According to r2SCAN shifted to the HSE06 gap, Na$_{3}$Ca$_{3}$ReO$_{8}$ (space group No. 166) has a refractive index in the long-wavelength limit of 1.95, a high-frequency relative permittivity of 3.81, a n at 589 nm of 2.06, a double refraction at long wavelengths of 0.073, a birefringence at 589 nm of 0.083 and a V-number of 8.4. At the r2SCAN shifted to the HSE06 gap level, Bi$_{2}$InO$_{4}$Br (space group No. 123) shows a refractive index in the long-wavelength limit of 2.29, a high-frequency relative permittivity of 5.24, a n at 589 nm of 2.38, a double refraction at long wavelengths of 0.081, a birefringence at 589 nm of 0.085 and an absorption threshold for vertical transitions at α = 1 μm⁻¹ of 3.18 eV.